Calculated properties

gas-phase ligand exchange YCp3 + AlH3 → YHCp2 + AlH2Cp by PBE0-D3(BJ)//ωB97X-D3(BJ) (remark: not checked against measurements) => reaction enthalpy at 298 K 90.2 kJ/mol